## monoclinic HfO2 in P21/c, Ti on Hf's site next to Zr on Hf's site, charge +1, spin 1/2, about C1 symmetry, nucleus: O with 3 Hf at 2.03 to 2.19 Å, 2.76 Å from the atom with the most spin
DD-PBE0 on HSE06 geometries results
remark: the sign means little, as η is near 1
¹⁷O quadrupole coupling constant: -1.34 MHz

## α-cristobalite SiO2(101) surface with 4.9 single silanol groups per nm², C atom (in C4H11O2Si; bonded to 3 H and C; one of 2 alike) of the adsorbed product of the step O-Si(OEt)3* → O-SiH(OEt)2* + MeCH=O (earlier: Si(OEt)4 binds at O-H and loses OEt as EtOH), 0.61 nm⁻² coverage
HSE06 ΔSCF on r²SCAN+rVV10 geometries results
remark: its lab check passed, but had no case like this; the product may have lower forms
C 1s binding energy (referenced to the vacuum level of the adsorbate-free surface, calibrated to one measured line): 290.58 eV